DFT results

[r²SCAN] orthorhombic CoFe7 (#71): stiffness matrix element C11 = 249 GPa, stiffness matrix element C12 = 146 GPa, stiffness matrix element C13 = 154 GPa, stiffness matrix element C22 = 295 GPa, stiffness matrix element C23 = 93.6 GPa, stiffness matrix element C33 = 295 GPa
[r2SCAN+U] ZnCoF4 (P21/c): stiffness matrix element C11 = 155 GPa, stiffness matrix element C12 = 103 GPa, stiffness matrix element C13 = 93.7 GPa, stiffness matrix element C22 = 129 GPa, stiffness matrix element C23 = 99.4 GPa, stiffness matrix element C33 = 185 GPa
[r²SCAN] monoclinic CuAsP (#14): stiffness matrix element C11 = 147 GPa, stiffness matrix element C12 = 59.7 GPa, stiffness matrix element C13 = 60.2 GPa, stiffness matrix element C22 = 142 GPa, stiffness matrix element C23 = 60.9 GPa, stiffness matrix element C33 = 131 GPa
[r²SCAN] 6H-perovskite Ir2BiBa3O9: stiffness matrix element C46 = 5.9 GPa
[r²SCAN] Sc6P5Se (C2/m): stiffness matrix element C11 = 192 GPa, stiffness matrix element C12 = 49.5 GPa, stiffness matrix element C13 = 61.0 GPa, stiffness matrix element C22 = 193 GPa, stiffness matrix element C23 = 61.3 GPa, stiffness matrix element C33 = 181 GPa
[r²SCAN] monoclinic CsCO2N5 (#15): stiffness matrix element C44 = 6.3 GPa, stiffness matrix element C55 = 7.9 GPa, stiffness matrix element C66 = 12.5 GPa, stiffness matrix element C15 = -1.7 GPa, stiffness matrix element C25 = 4.7 GPa, stiffness matrix element C35 = -2.3 GPa
[r²SCAN] monoclinic Pd2Mg3La2 (#12): stiffness matrix element C11 = 99.4 GPa, stiffness matrix element C12 = 51.5 GPa, stiffness matrix element C13 = 36.5 GPa, stiffness matrix element C22 = 79.3 GPa, stiffness matrix element C23 = 51.8 GPa, stiffness matrix element C33 = 76.1 GPa
[r²SCAN] monoclinic Zr3CN2 (#15): stiffness matrix element C46 = 23.0 GPa
[r2SCAN+rVV10] La6P2OSe3 (C2/m): stiffness matrix element C44 = 77.3 GPa, stiffness matrix element C55 = 39.9 GPa, stiffness matrix element C66 = 32.8 GPa, stiffness matrix element C15 = 20.8 GPa, stiffness matrix element C25 = -12.6 GPa, stiffness matrix element C35 = -10.4 GPa
[r2SCAN+rVV10] monoclinic SnBa5S6 (#12): stiffness matrix element C11 = 80.9 GPa, stiffness matrix element C12 = 27.1 GPa, stiffness matrix element C13 = 36.9 GPa, stiffness matrix element C22 = 80.3 GPa, stiffness matrix element C23 = 36.9 GPa, stiffness matrix element C33 = 71.3 GPa
[r²SCAN] tetragonal ZrGaSe (#129): stiffness matrix element C11 = 151 GPa, stiffness matrix element C12 = 127 GPa, stiffness matrix element C13 = 68.8 GPa, stiffness matrix element C33 = 144 GPa, stiffness matrix element C44 = 67.8 GPa, stiffness matrix element C66 = 100 GPa
[r²SCAN] monoclinic Pt2IrMg8 (#12): stiffness matrix element C44 = 44.0 GPa, stiffness matrix element C55 = 13.4 GPa, stiffness matrix element C66 = 36.1 GPa, stiffness matrix element C15 = -19.5 GPa, stiffness matrix element C25 = 0.2 GPa, stiffness matrix element C35 = -0.1 GPa
[r²SCAN] cubic RhNi4Hf (#216): stiffness matrix element C11 = 357 GPa, stiffness matrix element C12 = 149 GPa, stiffness matrix element C44 = 112 GPa
[r²SCAN] triclinic WDyO4Br (#2): stiffness matrix element C11 = 91.1 GPa, stiffness matrix element C12 = 17.3 GPa, stiffness matrix element C13 = 38.0 GPa, stiffness matrix element C22 = 129 GPa, stiffness matrix element C23 = 22.9 GPa, stiffness matrix element C33 = 118 GPa
[r²SCAN] ScFeCo (Imma): stiffness matrix element C11 = 203 GPa, stiffness matrix element C12 = 60.7 GPa, stiffness matrix element C13 = 103 GPa, stiffness matrix element C22 = 238 GPa, stiffness matrix element C23 = 107 GPa, stiffness matrix element C33 = 191 GPa
[r2SCAN+U] monoclinic MnNa2O2 (#15): stiffness matrix element C46 = 7.3 GPa